Task: estimate the PBEsol+U result for Br2Cl4Cs2Mn (I4/mmm).
Answer: volume 30.2 Å³ per atom

Task: estimate the HSE06 result for AgAl3Ti4 (I4/mmm).
Answer: formation energy -0.30 eV per atom

Task: estimate the PET-OMat-S (machine-learned potential) result for ZnCd4SSe4 (Imm2).
Answer: bulk modulus 48 GPa

Q: What does PET-MAD-S 1.6 (machine-learned potential) give for AgBa2F8La (I4/mmm)?
A: The lowest optical phonon at the zone centre (negative if imaginary) is 47.25 cm⁻¹.

Q: What does HSE06 give for AlFK2O2 (P-3m1) (using the K2RhO2F cell parameters)?
A: The calculated band gap is 4.97 eV.

Q: What does r2SCAN give for Al5O3P3 (Pmm2)?
A: The calculated smallest direct gap is 1.102 eV.

Q: What does HSE06+D3 give for Kr (P63/mmc) (at 2 GPa)?
A: The lowest optical phonon at the zone centre (negative if imaginary) is 33.51 cm⁻¹.

Q: What does LDA give for CuPt2Si (C2/m)?
A: The density of states within about 0.2 eV of the Fermi level is 0.269 states/eV per atom.

Q: What does mBEEF give for Co4NbTa4W2Zr (Amm2) (biaxial ε∥ = -0.75%, (001) plane)?
A: The density of states within about 0.4 eV of the Fermi level is 0.907 states/eV per atom.

Task: estimate the HSE12 result for MoPdV2 (P4/nmm).
Answer: calculated band gap 0.00 eV

Q: What does HSEsol give for BSTa (R-3m)?
A: The density of states within about 0.2 eV of the Fermi level is 0.141 states/eV per atom.

Q: What does DD-RSH-CAM+SOC give for LiO6Sc2Ta (R3) (ε_biax = +2.25% in the (0001) plane, all other strains zero)?
A: The calculated smallest direct gap is 7.460 eV.

Q: What does PBEsol give for AlCd2LiS4 (I-42m)?
A: The bulk modulus is 52 GPa.

Task: estimate the HSE06 result for CaF6InV (P312) ([0001] axis strained uniaxially by -1.5%).
Answer: volume 18.2 Å³ per atom

Q: What does v2-sregTM give for ClO6PtRb (P312) ([0001] axis strained uniaxially by -1%)?
A: The calculated smallest direct gap is 2.054 eV.

Q: What does PET-MAD-S 1.6 (machine-learned potential) give for Au4Ba2Cd2CuZn (C222)?
A: The formation energy is -0.48 eV per atom.